Simulation summary

Calculations on KOsCl6 in R-3, rhombohedral with r²SCAN+rVV10 shifted to the HSE06 gap yield a refractive index at long wavelengths of 2.20, an electronic permittivity of 4.86, a refractive index at 589 nm of 2.70, a birefringence at long wavelengths of 0.027, a birefringence at 589 nm of 0.177 and an onset of direct absorption at 1 per μm of 2.22 eV.